Computed values

| Compound | Case | Theory | Remark | Result |
|---|---|---|---|---|
| amorphous Al2O3 with 7.2 OH per nm², carrying the product of O-H* + CoCp2 → O-Co(C5H5)* + CpH | H2 adsorbed, 1.11 nm² cell, gas at 10 Pa | transition-state theory on HSE06-D3(BJ)//r2SCAN+rVV10 | not checked against measurements; includes a rearrangement of the surface; its electronic state is in doubt; one patch of a glass that a learned potential made; the precursor's own reaction is doubtful; the slab has a lower form | log10 of the equilibrium fractional coverage by the intact molecule, ignoring reactions (250 °C) -11.3 |
| bare TiN(100) slab | reaction Ru(tmm)(CO)3 → Ru(tmm)(CO)2* + CO* (Ru(tmm)(CO)3 = tricarbonyl(trimethylenemethane)ruthenium) at a full inhibitor layer of diethyl disulfide (bound by Et2S2 → 2 C2H5S*; 2.8 per nm²), slab cell with a surface area of 1.78 nm² | rev-vdW-DF2//r2SCAN+rVV10 | not checked against measurements; its electronic state is in doubt | activation barrier (from the adsorbed state) 2.51 eV |
| amorphous HfO2 with 6.7 OH per nm² | reaction O-H* + Hf(NMe2)4 → O-Hf(NMe2)3* + HNMe2 (Hf(NMe2)4 = tetrakis(dimethylamido)hafnium) at a full inhibitor layer of (dimethylamino)dimethyl(3,3,3-trifluoropropyl)silane (bound by SiMe2(C2H4CF3)(NMe2) + H* → SiC5H10F3* + C2H7N; 1.7 per nm²), 1.19 nm² cell, gas at 10 Pa | transition-state theory on rev-vdW-DF2//r2SCAN+rVV10 | not checked against measurements; a surface atom is drawn up, over an unknown barrier; from a constrained structure, not a true saddle; one patch of a glass that a learned potential made; the top may be a constrained point on the way into the layer; with estimated vibrations | log10 of the net rate per site in s⁻¹, ignoring competing reactions (150 °C) -10.9; log10 of the net rate per site in s⁻¹, ignoring competing reactions (250 °C) -9.9; log10 of the net rate per site in s⁻¹, ignoring competing reactions (350 °C) -9.3 |
| bare Ru(0001) | reaction Ru(EtCp)2 → C14H17Ru* + H* (by C-H scission; Ru(EtCp)2 = bis(ethylcyclopentadienyl)ruthenium) at a full inhibitor layer of butyl(dimethylamino)dimethylsilane (bound by SiMe2(nBu)(NMe2) → SiC8H20N* + ½ H2; 1.9 per nm²), 1.57 nm² cell | optB88-vdW//r2SCAN+rVV10 | not checked against measurements; the inhibitors move aside, over an unknown barrier | reaction energy (from the separated reactants to the adsorbed products) -0.31 eV |
| W (110), bare | reaction MoO2(acac)2 → C10H13MoO6* + H* (by C-H scission; MoO2(acac)2 = bis(acetylacetonato)dioxomolybdenum) at a full inhibitor layer of (dimethylamino)trimethylsilane (bound by SiMe3(NMe2) → SiC5H14N* + ½ H2; 2.0 per nm²), slab cell with a surface area of 1.48 nm² | optB88-vdW//r2SCAN+rVV10 | not checked against measurements | transition-state energy (relative to the separated reactants) 0.15 eV; activation barrier (from the adsorbed state) 2.63 eV; shift of the transition-state energy by the inhibitor (inhibited less uninhibited surface, each at its best site) 5.33 eV; reaction energy (from the separated reactants to the adsorbed products) -0.56 eV |
| a-SiO₂ with a surface OH coverage of 4.1 per nm² | reaction O-H* + AlHMe2 → O-AlHMe* + CH4 (AlHMe2 = hydridodimethylaluminium) at a full inhibitor layer of (dimethylamino)trimethylsilane (bound by SiMe3(NMe2) + H* → SiC3H9* + C2H7N; 2.8 per nm²), less one molecule per cell,, 1.45 nm² supercell, gas pressure 10 Pa | transition-state theory on rev-vdW-DF2//r2SCAN+rVV10 | not checked against measurements; one patch of a glass that a learned potential made; the slab has a lower form; with estimated vibrations | Arrhenius activation energy of the reaction from the adsorbed state (250 °C) 0.66 eV; log10 of the rate constant of the reaction from the adsorbed state in s⁻¹ (250 °C) 6.9; log10 of the reverse rate constant in s⁻¹ (250 °C) -10.4; Arrhenius activation energy of desorption of the gaseous product (250 °C) 0.08 eV; log10 of the rate constant of desorption of the gaseous product in s⁻¹ (250 °C) 12.1; log10 of the reaction probability per collision (250 °C) -4.5 |
| Cu2O(100) with 5.6 bridging OH per nm² (a model of copper's native oxide), carrying the product of Ru(C6H6)(chd) → C12H13Ru* + H* (by C-H scission, and then H2O leaves to the gas, taking the surface's OH with it) | reaction Ru(chd)(C6H5)* + H2 → Ru(C6H5)(H2)* + chd (with the co-reactant's H-H bond parted), slab cell with a surface area of 1.43 nm² | r2SCAN+rVV10 | not checked against measurements; a higher saddle may lie on the way; a lower path may exist; an unconfirmed saddle; the precursor's own reaction is doubtful; the saddle may be that of another motion | activation barrier (from the adsorbed state) 1.22 eV; transition-state energy (relative to the separated reactants) 1.12 eV |
| amorphous WO3 with 4.1 OH per nm² (a model of tungsten's native oxide) | MoCl5 adsorbed on a full inhibitor layer of 3-hexyne (bound by hexyne + H* → C6H11*; 2.7 per nm²), 1.46 nm² cell | transition-state theory on r2SCAN+rVV10 | not checked against measurements; one patch of a glass that a learned potential made; with estimated vibrations | Arrhenius activation energy of molecular desorption (400 °C) 0.63 eV; log10 of the prefactor of molecular desorption in s⁻¹ (400 °C) 16.5; log10 of the rate constant of molecular desorption in s⁻¹ (250 °C) 10.5; log10 of the rate constant of molecular desorption in s⁻¹ (400 °C) 11.9; log10 of the rate constant of molecular desorption in s⁻¹ (550 °C) 12.7 |
| Cu (111), bare | bis(ethylcyclopentadienyl)ruthenium adsorbed on a full inhibitor layer of p-toluidine (bound by toluidine → C7H8N* + ½ H2; 4.0 per nm²), slab cell with a surface area of 1.48 nm² | r2SCAN+rVV10 | - | shortest distance from the molecule's C to an inhibitor's H 2.45 Å; height of the precursor's Ru above the undisturbed layer's top heavy atom 3.4 Å; net Bader charge of the adsorbed molecule 0.00 e |
| Si(100)-(2×1), with one OH and one H on each dimer, and every OH on the same side of the row | MoCl5 adsorbed on a full inhibitor layer of (dimethylamino)trimethylsilane (bound by SiMe3(NMe2) + H* → SiC3H9* + C2H7N; 3.4 per nm²), 1.18 nm² cell | r2SCAN+rVV10 | - | shortest distance from the molecule's Cl to an inhibitor's H 2.83 Å; height of the precursor's Mo above the undisturbed layer's top heavy atom 2.9 Å |
| amorphous Si₃N₄ with surface densities of 4.3 NH₂ and 4.3 NH per nm² | H2O adsorbed on a full inhibitor layer of 1,2,4-triazole (bound by triazole + NH2* → C2H2N3* + NH3; 3.4 per nm²), slab cell with a surface area of 1.16 nm² | r2SCAN+rVV10 | one patch of a glass that a learned potential made; the slab has a lower form | change in the cell's dipole moment on adsorption (positive if its positive end points outward) 0.35 e Å; zero-point correction to the adsorption energy 0.11 eV; harmonic entropy of adsorption (250 °C, 1 bar) -154 J/(mol K) |
| OH-covered wurtzite CoO(0001) (5.7 bridging OH/nm²) as a model for the native oxide on Co | inhibitor layer of trimethoxy(propyl)silane (bound by Si(nPr)(OMe)3 + H* → SiC5H13O2* + CH4O), slab cell with a surface area of 1.40 nm² | optB88-vdW//r2SCAN+rVV10 | r2SCAN+rVV10 missed its lab check on layers' densities and losses; this method nearly closes the oxide's gap | reaction energy per added molecule (from 0 to 0.7 per nm²) -1.00 eV |
| hydroxylated rutile SnO₂(110) (4.7 terminal and 4.7 bridging OH per nm²) | reaction Ru(tmm)(CO)3 → Ru(tmm)(CO)2* + CO (Ru(tmm)(CO)3 = tricarbonyl(trimethylenemethane)ruthenium) at a full inhibitor layer of (dimethylamino)trimethylsilane (bound by SiMe3(NMe2) + H* → SiC3H9* + C2H7N; 2.3 per nm²), 1.29 nm² supercell, gas pressure 10 Pa | transition-state theory on rev-vdW-DF2//r2SCAN+rVV10 | not checked against measurements; from a constrained structure, not a true saddle; sensitive to the slab's thickness; the final products' energy is unknown; with estimated vibrations | log10 of the net rate per site in s⁻¹, ignoring competing reactions (150 °C) -49.7; log10 of the net rate per site in s⁻¹, ignoring competing reactions (250 °C) -40.1; log10 of the net rate per site in s⁻¹, ignoring competing reactions (350 °C) -33.6 |
| Mo (110), bare | reaction [C5H4N]* + MoO2Cl2 → Cl* + [C5H4N]MoO2Cl* at a full inhibitor layer of pyridine (bound by pyridine → C5H4N* + ½ H2; 4.6 per nm²), slab cell with a surface area of 1.54 nm² | optB88-vdW//r2SCAN+rVV10 | not checked against measurements; from a constrained structure, not a true saddle | transition-state energy (relative to the separated reactants) 0.37 eV |
| bare TaN(100) (cubic, distorted) | MoCl5 adsorbed on a full inhibitor layer of pyridine (bound by pyridine → C5H4N* + ½ H2; 5.2 per nm²), less one molecule per cell,, 1.54 nm² supercell, gas pressure 10 Pa | transition-state theory on rev-vdW-DF2//r2SCAN+rVV10 | not checked against measurements; each molecule is taken to wait as the bound ion; its electronic state is in doubt; the adsorbed precursor is ionized, so this holds only at about one per cell; the ideal slab's distortion is peculiar to this cell; with estimated vibrations | log10 of the equilibrium fractional coverage by the intact molecule, ignoring reactions (400 °C) -0.1 |